Calculated properties

Calculations on strontium phosphide (SrP2) (space group P21/c, No. 14) with r2SCAN yield an electron Fröhlich coupling constant of 1.04, an electron polaron binding energy of 24 meV, an electron polaron effective mass of 0.66 m0, a dimensionless Fröhlich hole–phonon coupling constant of 1.13, a hole polaron binding energy of 26 meV and an effective mass of the hole polaron of 0.86 m0.
With r2SCAN, we obtain for Sm3NS3 (space group Pnma, No. 62) an electron Fröhlich coupling constant of 1.39, an electron polaron binding energy of 58 meV, an electron polaron effective mass of 0.70 m0 and a ⟨ħω_LO⟩ of 41 meV.
With r2SCAN, we obtain for gallium nitride (GaN) (space group P42/mnm, No. 136) an electron Fröhlich coupling constant of 0.470, an electron polaron binding energy of 42 meV, an electron polaron effective mass of 0.21 m0, a dimensionless Fröhlich hole–phonon coupling constant of 1.52, a hole polaron binding energy of 139 meV and an effective mass of the hole polaron of 2.6 m0.
With r2SCAN+rVV10 and r2SCAN, we obtain for Hg2SO4 (space group P2/c, No. 13) an electron Fröhlich coupling constant of 2.69, an electron polaron binding energy of 86 meV, an electron polaron effective mass of 0.68 m0, a dimensionless Fröhlich hole–phonon coupling constant of 3.14, a hole polaron binding energy of 101 meV and an effective mass of the hole polaron of 1.0 m0.